1. InAlAsSb (R3m), -3.6% biaxial strain in the (0001) plane: DFT (PBE) lowest q = 0 optical phonon frequency ν_opt (minus sign if imaginary) 45.01 cm-1
2. CdHgS2 (P-4m2), -0.75% biaxial strain in the (001) plane: DFT (PBEsol) lowest q = 0 optical phonon frequency ν_opt (minus sign if imaginary) 33.24 cm-1
3. Li3Ni3AgO8 (R-3m): SevenNet-l3i5 (machine-learned potential) lowest q = 0 optical phonon frequency ν_opt (minus sign if imaginary) -147.8 cm-1
4. wurtzite GaAs: PET-OMAD-S (machine-learned potential) lowest q = 0 optical phonon frequency ν_opt (minus sign if imaginary) 52.29 cm-1